First-principles data

Rb2PoCl6 (#87) by DFT-HSE06 => volume 33.1 Å³/atom
Nb5Mo4Cu(110) surface (#123), 9.1 Å thick film by DFT-PBEsol => work function 4.55 eV
CoPt2Ni (#166) by PBEsol+DMFT => largest lasting moment of a d shell in the paramagnet 1.658 μB, largest instantaneous moment of a d shell 1.921 μB, mass enhancement of the quasiparticles 3.963
RuOsTe4(110) surface (#10), 9.6 Å thick film by DFT-r2SCAN => computed smallest direct gap 0.363 eV
hexagonal V5Si3, Ti-for-vanadium substitution (15-fold site), on 1 of 20 sublattice sites by DFT-PBEsol => density of states within about 0.4 eV of the Fermi level 0.822 states/eV per atom, largest spin moment on one atom 0.000 μB
Be2SeTe (#115), neutral Se vacancy defect, simulation box of 32 atoms by DD-RSH-CAM => computed widest gap near the Fermi level 2.320 eV, computed gap between filled and empty levels 2.320 eV
CsSnBiI4Br2 (Cc) by DFT (LDA) (remark: doubtful: it includes the strain energy of another functional's geometry) => energy of mixing from CsSnBiBr6 and CsSnBiI6 in the P-31c structure -11.29 meV/atom
Ba2CoB2O6(100) surface (#12), 12.5 Å thick film by r2SCAN+rVV10 (remark: not the ground state) => magnetic moment 0.27 μB/atom
Hf4ZrFe5 (P4/mmm), (101) surface, 9.1 Å film by DFT-PBEsol => mean distance to the nearest neighbour 2.527 Å, distance between the film's outermost nuclei 8.200 Å, shortest distance between two atoms 2.400 Å
LaZrPd2Sb2 (#164) by DFT-r2SCAN => density of states within about 0.2 eV of the Fermi level 0.513 states/eV per atom
Y2Sc2Ge2N(100) surface (#139), 8.5 Å thick film by DFT-HSE06 => work function 3.15 eV
Ca2VN3 (#36), C-for-N substitution (4-fold site), on 1 of 18 sublattice sites by DFT-PBEsol => net spin moment of the cell 1 μB, largest spin moment on one atom 0.309 μB